DFT results

HCl-dosed clean amorphous InGaZnO4, 3.4 HCl/nm², recoil ejection of Cl from the surface, kick along the outward normal to the Cl atom, which has 1 Cl-In bond to the surface and lies 0.01 Å below the highest atom, 1.16 nm² cell at 0 K by r2SCAN meta-GGA (remark: a learned potential made the glass) -> initial length of the Cl–In bond to the surface 2.38 Å, initial Bader charge of the Cl recoil atom -0.63 e, pre-recoil average Bader net charge of the indium atoms bonded to it 1.89 e